DFT results

NaAgGa2O4 [Pc, No. 7], (0 1 0) surface by r2SCAN -> ionization potential 4.94 eV
Cu2V2O7 [P-1], (001) surface by r2SCAN+U+rVV10 -> ionization potential 7.36 eV
Bi3GaAl2Mo2Se13 [P312, No. 149], (0001) surface by r2SCAN+rVV10 -> ionization potential 4.52 eV
LiAl2TaW2N6 [C2221, No. 20], (1 0 0) surface by r2SCAN -> ionization potential 4.00 eV
In4AsP3 [I-42m, No. 121], (1 0 2) surface by r2SCAN -> ionization potential 5.32 eV
Cs2PdSi5S12 [I4/mcm, No. 140], (1 0 0) surface by r2SCAN -> ionization potential 5.26 eV
ThTiO4 [I41/a, No. 88], (0 0 1) surface by r2SCAN -> ionization potential 7.04 eV
GaAlS3 [Pnma, No. 62], (0 0 1) surface by r2SCAN+rVV10 -> ionization potential 6.52 eV
HfZr2O6 [P21/c, No. 14], (3 1 -1) surface by r2SCAN -> ionization potential 6.74 eV
MgGa2SiN4 [I-42m, No. 121], (1 0 2) surface by r2SCAN -> ionization potential 5.28 eV
ScInTeO6 [P321, No. 150], (30-32) surface by r2SCAN -> ionization potential 6.52 eV
Rb3VO4 [Pnma, No. 62], (0 1 1) surface by r2SCAN -> ionization potential 3.98 eV
CsNO2 [P3121, No. 152], (01-12) surface by r2SCAN -> ionization potential 4.77 eV
CrVS3 [P21/m, No. 11], (1 0 -1) surface by r2SCAN -> ionization potential 5.35 eV
Pb2Ta2O7 [C2, No. 5], (0 0 1) surface by r2SCAN -> ionization potential 4.97 eV
MgSO4 [I41/amd, No. 141], (1 0 0) surface by r2SCAN -> ionization potential 8.21 eV